Computed values

ordered PtSe1.5S0.5 (space group P-3m1) / rev-vdW-DF2 / density of states within about 0.4 eV of the Fermi level: 0.258 states/eV per atom / energy of mixing from PtSe2 and PtS2 in the P-3m1 structure: 5.940 meV/atom
ordered In0.6Al0.4P (space group C2) / DFT-r2SCAN / shortest distance between two atoms: 2.364 Å
wurtzite indium arsenide, Ge substitutional on In, sublattice concentration 1/18 / DFT-PBEsol (remark: doubtful) / substitution energy: 0.8 eV
Pb2SeTe (space group Pmmn), neutral Pb-on-Te antisite, 32-atom cell / DFT-PBEsol (remark: doubtful) / net spin moment of the cell: 0.249 μB / largest spin moment on one atom: 0.062 μB
CdSe4W (space group Pnc2) / DFT-r2SCAN / reflectance at 589 nm: 51.84 % / refractive index at 589 nm: 2.321 / extinction coefficient at 589 nm: 2.872 / refractive index at 193 nm: 1.862 / extinction coefficient at 193 nm: 1.436
ordered In0.25Ga0.75Te (space group P63mc), Ge substitutional on Ga (site 3 of 3), sublattice concentration 1/18 / vdW-DF-C09 / calculated gap between filled and empty levels: 0.000 eV
ordered AgAl0.5Ga0.5Se2 (space group Pc) / DFT (LDA) (remark: doubtful: it includes the strain energy of another functional's geometry) / formation energy: -0.5 eV/atom
ordered Cd0.5Hg0.5Te (space group Pnma), (100) surface, 11.6 Å thin film / DFT (LDA) / calculated smallest direct gap: 1.032 eV
AlCu4Zn4 (space group I4/mmm), Au substitutional on Zn, sublattice concentration 1/12 / DFT (LDA) / density of states within about 0.4 eV of the Fermi level: 0.244 states/eV per atom
OSc2 (space group P-3m1) / DFT-r2SCAN / volume: 16 Å³/atom
C3Nb2Zr2 (space group R-3m), neutral antisite Nb on the Zr sublattice, 28-atom cell, μi = μi(pure element) / DFT-PBEsol / formation energy: 0.3 eV
La3Ru2Sn7 (space group P2/m), Al substitutional on Sn (site 2 of 4), sublattice concentration 1/14 / DFT-r2SCAN / substitution energy: 0.4 eV